Formula & Space group & System & Functional & Remark & Result \\
\hline
InPd4BiSb2 & Imm2 & - & PBEsol & - & volume per atom 20.4 A^3/atom \\
Ta8Ru & I4/mmm & (100) surface, 9.7 Å film & PBEsol & - & γ_surf 3.17 J/m² \\
Al4Cu2Fe & R-3m, rhombohedral & - & r2SCAN & - & average DOS within approximately ±0.2 eV of the Fermi level 0.323 states/eV per atom \\
Pd2Te3(11-20) surface & R-3, rhombohedral & 10.6 Å slab & PBEsol & - & work function 4.89 eV \\
Ir2RhTe6 & C2/m, monoclinic & - & HSE06 & - & average DOS within approximately ±0.4 eV of the Fermi level 0.201 states/eV per atom \\
BaCrS3(10-10) surface & P6_3/mmc, hexagonal & 17.1 Å slab & PBEsol & - & average DOS within approximately ±0.2 eV of the Fermi level 0.663 states/eV per atom; spin polarization near the Fermi level 67.58 %; maximum local spin moment 1.737 μB \\
Ni3Si3Y & I4/mmm, tetragonal & neutral V_{Ni} center (5-fold site), 28-atom simulation cell & r2SCAN & - & average nearest-neighbor outward relaxation at the defect site -0.005 Å; largest displacement of a host atom 0.045 Å \\
PdS2Se4V2 & C2/m, monoclinic & 2D slab, layer number N = 1 & HSE06 & doubtful & work function 5.37 eV \\
BaCaMnTe3 & Cmcm, orthorhombic & Bi_{Te} center (6-fold site), on 1 of 18 sublattice sites & r2SCAN & not the ground state & lattice parameter a 4.594 Å; cell parameter along the b axis 15.23 Å; cell length c 11.80 Å; average distance from the dopant site to its 6 nearest neighbors 3.184 Å; relative change in mean atomic volume 0.194 % \\
CaIrIn4 & Pmma & (001) surface, 7.4 Å film & LDA & - & work function 3.23 eV \\
N6NbTi2Zr3 & P3m1, trigonal & - & PBEsol & - & elastic constant C33 460.0 GPa; elastic constant C44 211.8 GPa; νH 0.254 \\
MoSi2-type AlAu2 & - & Cd_{Al} center, on 1 of 16 sublattice sites & r²SCAN+SOC & - & average DOS within approximately ±0.4 eV of the Fermi level 0.251 states/eV per atom \\
Cu5Ga7Sc & Cm, monoclinic & Si_{Ga} center (next to 4 Cu, 9 Ga and 1 Sc), on 1 of 14 sublattice sites & SG4 & - & average DOS within approximately ±0.4 eV of the Fermi level 0.267 states/eV per atom \\
PPdTi(001) surface & Pnma, orthorhombic & 10.9 Å slab & HSE06 & - & calculated VBM–CBM gap 0.00 eV \\
Cr3GaSe8Zn2 & R-3m, rhombohedral & neutral V_{Se} center (next to 3 Cr and 1 Zn), 28-atom supercell, elemental reference states & PBEsol & not the ground state & E_form 2.87 eV \\
PtPd8As2 & C2/m & - & r²SCAN+SOC & doubtful: it includes the strain energy of another functional's geometry & ΔHf -0.24 eV per atom \\
TiIrGe & Pnma & (010) surface, 3.9 Å film & r2SCAN & - & average DOS within approximately ±0.2 eV of the Fermi level 0.720 states/eV per atom \\
InRu4Sc5 & P4/mmm, tetragonal & - & r²SCAN+D3(BJ)-ATM & - & calculated VBM–CBM gap 0.00 eV \\
TiS (titanium(II) sulfide) & P-6m2, hexagonal & Sc_{Ti} center, on 1 of 18 sublattice sites & r2SCAN & - & ΔE_sub -0.35 eV \\
Fe9Mo2Sc & R-3m, rhombohedral & neutral V_{Fe} center (7-fold site), 36-atom simulation cell & r2SCAN & doubtful: a reported test of magnetic order or of stability may not show what is said of it & total magnetic moment per cell 52.69 μB \\
AlGaO8Sb2 & P2, monoclinic & - & PBEsol & - & volume per atom 10.4 A^3/atom \\
L21 HfPd2Sn(110) surface & - & 6.9 Å slab & PBEsol & - & average DOS within approximately ±0.2 eV of the Fermi level 0.744 states/eV per atom \\
Al2As5Ga4P & R3, rhombohedral & - & PBEsol+D3(BJ) & - & calculated max. energy gap near EF 0.827 eV; calculated HOMO-LUMO gap 0.827 eV \\
CTiZr2 & P-6m2, hexagonal & N_{C} center, on 1 of 8 sublattice sites & r²SCAN+SOC & doubtful: it includes the strain energy of another functional's geometry & ΔE_sub -1.91 eV \\
F2O6P2Ti & P-3, trigonal & - & rVV10 & doubtful & electron band mass 2.42 m₀ \\
N6Nb3TaZr2 & Pm, monoclinic & P_{N} center (next to 3 Nb and 3 Zr), on 1 of 12 sublattice sites & r2SCAN & - & ΔE_sub 3.49 eV \\
CuHfZn & P31m, trigonal & Pd_{Cu} center (next to 6 Hf and 3 Zn), on 1 of 9 sublattice sites & r²SCAN+SOC & - & ΔE_sub -0.88 eV \\
Hf2InN & R-3m, rhombohedral & As_{N} center, on 1 of 7 sublattice sites & r²SCAN+SOC & - & average DOS within approximately ±0.4 eV of the Fermi level 0.369 states/eV per atom \\
BiMg2O4 & I4_1/amd, tetragonal & neutral V_{O} center, 28-atom supercell, elemental reference states & PBEsol & - & E_form 1.25 eV \\
Ba2Ga2SrZn2(11-20) surface & R-3m, rhombohedral & 11.2 Å slab & HISS & doubtful: it includes the strain energy of another functional's geometry & γ_surf 0.62 J/m² \\
AuPt3 & Pmmm, orthorhombic & neutral V_{Pt} center (next to 2 Au and 10 Pt), 32-atom simulation cell & r2SCAN & - & average DOS within approximately ±0.4 eV of the Fermi level 1.116 states/eV per atom \\
AlGa2Ni2(11-20) surface & P-3m1, trigonal & 4.0 Å slab & r2SCAN & - & average nearest-neighbor distance 2.400 Å; slab thickness between the outermost nuclei 2.119 Å; smallest interatomic separation 2.396 Å \\